{"compound": "ordered In0.5Al0.5P", "space_group": "P-4m2, tetragonal", "system": "Re substituting for Al (Re(Al))", "method": "DD-RSH-CAM", "d_min(Re–P), q = +2 [Å]": 2.30, "Re off-site displacement, q = +2 [Å]": 0.01, "d_min(Re–P), q = +1 [Å]": 2.30, "Re off-site displacement, q = +1 [Å]": 0.01, "d_min(Re–P), q = 0 [Å]": 2.31, "Re off-site displacement, q = 0 [Å]": 0.01}